| Crystal | Symmetry | Case | Functional | Remark | Result |
|---|---|---|---|---|---|
| Ta2O5 glass | - | one He atom | r2SCAN+rVV10 | not checked against measurements; a learned potential made the glass | insertion energy at the most favorable site (from the gas phase, negative when bound, median across 5 cells) -0.02 eV; energy of solution from the free gas into the most stable site, zero-point energy included (negative if bound, median of 5 simulation cells) 0.01 eV |
| Ru(0001) at full monolayer H* coverage on fcc sites | - | reaction HfCp(NMe2)3 → Hf(C5H5)(NMe2)2* + NMe2* (HfCp(NMe2)3 = (cyclopentadienyl)tris(dimethylamido)hafnium), 1.01 nm² cell | RPBE//r2SCAN+rVV10 | not checked against measurements | reaction energy with the products still adsorbed, referenced to the separated reactants 2.90 eV |
| wurtzite-type GaN with scandium substituted on 50% of the cation sites | - | (0001) film at 0% biaxial strain, one quasi-random Ga24Sc24N48 cell | DFT-PBEsol | the same calculation in HSE06 missed its lab check | calculated energy band gap (counting any defect levels) 2.63 eV |
| O vacancy with added 2 H near the interface of amorphous HfO2 on monolayer WSe2 | - | 2.0 Å into the amorphous HfO2 from interface 1 | HSE06+D3(BJ) | one site in one model | net spin moment of the cell at charge 0 0.00 μ_B |
| single F-for-Rh substitution 2.3 Å under the mixed Al–Rh termination of RhAl(110) | - | F relaxes off the site | BEEF-vdW on rescaled rev-vdW-DF2 geometries | the same calculation in rev-vdW-DF2 missed its lab check on pure metals; metastable, as the impurity lies over 1 eV lower away from the site | E_f(F_Rh) vs. HF(g) − 0.5 H2(g) and solid Rh 2.66 eV; seg. energy (ref. like site at depth 4.3 Å, negative favors this site) -0.57 eV |
| substitutional Mg on the Mo site in freestanding 2H-MoS2 monolayer | - | - | r2SCAN+rVV10 | not checked against measurements | E^f[D^0] with hcp Mg and bcc Mo as reservoirs 3.59 eV |
| cuprite Cu2O | - | Cl incorporated on the O sublattice, in its lowest form at each charge | DFT-HSE06 | not checked against measurements | diagonal component of the isotropic elastic dipole tensor, P11 = P22 = P33 (charge state +1, EF at VBM, positive for lattice expansion) 14.3 eV |
| MgO | Fm-3m | interstitial O, charge +1, spin 1/2, about C2h symmetry, nucleus: O with 1 O at 1.32 Å and 3 Mg at 1.95 to 2.12 Å, part of the defect and with the most spin, mean of 2 alike | PBEsol on HSE06 geometries | - | a_iso(¹⁷O) -11.3 MHz; ¹⁷O dipolar hyperfine coupling T (A∥ = a_iso + 2T) -53.4 MHz; spin density integrated over the atom's Voronoi cell 0.294 electrons |
| the reaction CNH2* → NH2* + C* on Co/Si-terminated CoSi(100) | - | - | harmonic transition-state theory on rev-vdW-DF2 | this method missed its lab check on barriers | log10 of the rate constant of the forward reaction in s⁻¹ at 200 °C -1.0; log10 of the rate constant of the forward reaction in s⁻¹ at 300 °C 1.4; log10 of the rate constant of the forward reaction in s⁻¹ at 400 °C 3.1 |
| In-Ga-Zn oxide (amorphous, 2:1:1 metal atomic ratio) | - | In atom (with a share of the trapped electrons; neighbours O at 2.10, 2.15, 2.15 and 2.18 Å; nearest metal In at 2.91 Å; 1.9 Å from the defect) at an O vacancy (charge 0; the missing O was bonded to 4 In; nearest metals In at 1.9 Å, In at 2.2 Å, In at 2.6 Å, In at 2.7 Å and Zn at 3.2 Å) | LAK ΔSCF on r2SCAN geometries | not checked against measurements; a learned potential made the glass | In 3d XPS binding energy shift vs. the mean over In atoms in the defect-free film -0.47 eV |
| BuPO3H2 adsorbed on bare β-Mo2N(001) | - | coverage 0.69 per nm², intact | r2SCAN+rVV10 | this method missed its lab check; partly dissociated, with a bond stretched by over 18%; the surface is metastable, as it has a lower form; at best metastable, as a reacted form is lower in r2SCAN+rVV10 | adsorbate binding energy Eb (more negative = stronger binding) -2.86 eV |
| O vacancy in amorphous In–Ga–Zn–O with a cation ratio In:Ga:Zn of 2:1:3 | - | mean over O sites bonded to 1 Ga + 3 Zn | DFT-r2SCAN | a learned potential made the glass; not checked against measurements | energy referenced to the average over O sites, charge +2 0.13 eV |